Simulation summary

sinoite (Si2N2O), H interstitial defect, charge state +1, C1 symmetry
functional: PBEsol at r2SCAN's lattice
H–N bond length at the defect: 1.049 Å
H···O distance from the defect H atom to the nearest acceptor it points toward: 2.433 Å

GaN, Mg-H pair (Mg(Ga)–H(i)), charge state 0, Cs symmetry
functional: PBEsol at r2SCAN's lattice
H–N bond length at the defect: 1.043 Å
H···N distance from the defect H atom to the nearest acceptor it points toward: 2.229 Å

beta-Si3N4 [P63/m], Ti on Si's site next to interstitial H, charge 0, Cs symmetry
functional: r²SCAN
H–N bond length at the defect: 1.030 Å
total spin magnetic moment: 1 μB

wurtzite AlN [P63mc], vacancy of Al next to interstitial H, charge 0, Cs symmetry
functional: HSE06 at r2SCAN's lattice
remark: the ground state's spin is unsure
H–N bond length at the defect: 1.026 Å
H···N distance from the defect H atom to the nearest acceptor it points toward: 2.429 Å